Computed values

When Li2BiPuO6 (#148) is calculated with r²SCAN+U, the EFG tensor eigenvalue Vzz for Li is 0.138 ×10²¹ V/m², the asymmetry parameter η of the Li EFG tensor is 0.00, the absolute value of eQV_zz/h at the lithium nucleus is 0.134 MHz, the highest zero-field quadrupole resonance frequency of the Li nuclei is 0.067 MHz, the EFG tensor eigenvalue Vzz for Bi is -13.8 ×10²¹ V/m² and the asymmetry parameter η of the Bi EFG tensor is 0.00.
When Mg2Pd2In (Fdd2) is calculated with r2SCAN, the N(EF) is 0.35 per eV per atom.